First-principles data

Crystal	Space group	Method	Static refractive index n(0)	ion-clamped dielectric constant	n(589 nm)	Birefringence Δn at long wavelengths	Birefringence at a wavelength of 589 nm	Abbe number (ν_d)
K6HF5	C2/m, monoclinic	r2SCAN shifted to the HSE06 gap	1.43	2.06	1.44	0.000	0.000	55